DFT results

| Crystal | Case | Functional | Bond length H-Au (at the defect, 64-site cell, one k-point) [Å] | Net spin moment [μB] |
|---|---|---|---|---|
| silicon (Si) | defect pair of Au on a lattice site and H in an interstitial position (Au_Si–H_i), charge state -1, C1 symmetry, close to Cs | DFT (r2SCAN) | 1.621 | 1 |